Computed values

r2SCAN predicts that a Ga atom (bonded to 4 O at 1.83 to 1.89 Å) (the higher in coupling of 2 such) in non-crystalline In–Ga–Zn oxide with [In]:[Ga]:[Zn] = 1:4:1 (melt-quench model no. 4, without defects) (remark: such values missed their lab check; a learned potential made the glass) has a quadrupole coupling C_Q of ⁷¹Ga of 15.9 MHz and a field-gradient asymmetry η of 0.70.